DFT results

RbAu₃Si (space group R3m) / N12 (remark: without LO-TO splitting) / highest Γ-point phonon frequency: 300 cm⁻¹
chromium(II) sulfide (space group P6₃/mmc) / HSEsol (remark: not the ground state; doubtful; without LO-TO splitting) / highest Γ-point phonon frequency: 287 cm⁻¹
NbRhAl₂ (space group P4/mmm) / DFT-PBEsol (remark: without LO-TO splitting) / highest Γ-point phonon frequency: 379 cm⁻¹
ScInSb2S6 (space group R3m) / r2SCAN+rVV10 (remark: without LO-TO splitting) / highest Γ-point phonon frequency: 338 cm⁻¹